DFT results

## Mn2RuCoGe2 (No. 187)
AM05 results
E_form: -0.16 eV/atom

## Ag2InGaSe4 (No. 82)
PET-MAD-S 1.6+D3(BJ) (machine-learned potential) results
bulk elastic modulus: 53 GPa

## TaMo3S5Se3 (No. 6), uniaxial strain ∥ [001]: +0.75%
PBE+D3(BJ) results
cell volume per atom: 18.6 Å³ per atom

## palladium selenate (PdSeO4) (No. 15), shear strain of +2.4% between the [100] and [010] directions
DFT (PBEsol) results
remark: doubtful
electron effective mass m*: 1.96 m₀

## Pt3Cd3Ga2 (No. 25), keeping the Pt3Zn3Ga2 lattice
DFT (PBE) results
mean NN distance: 2.663 angstrom
average distance from the Cd site to its 12 nearest neighbors: 2.787 angstrom

## antifluorite potassium selenide
DFT (r2SCAN) results
melting point: 977.2 K
measured: melting point = 800 °C, or 1073 K

## beta-sodium disulfide, +3% (0001) biaxial strain
DFT (PBEsol) results
remark: doubtful
harmonic mean of the directional hole effective masses: 0.950 m₀

## face-centered cubic platinum
optB88-vdW results
bulk elastic modulus: 246 GPa
measured: bulk modulus = 278 GPa (compressibility)

## ordered NiGe0.25Si0.75 (No. 146)
RPBE results
mean density of states in a window of roughly ±0.2 eV centred on E_F: 0.381 states/eV per atom

## NbPtS2Se2 (No. 156)
r2SCAN+rVV10 results
E_form: -0.75 eV/atom

## Sb3Al3N2As4 (No. 156)
DFT (PBEsol) results
crystallographic density D_x: 4.799 g/cc
mean NN distance: 2.329 angstrom
a-axis length: 3.587 angstrom
lattice parameter c: 24.02 angstrom
d_avg (Sb site to first-shell neighbours): 2.610 angstrom

## VPt2Se4Te2 (No. 12), uniaxial strain ∥ [010]: +1.6%
PBE+D3(BJ) results
net magnetization: 0.19 μ_B/atom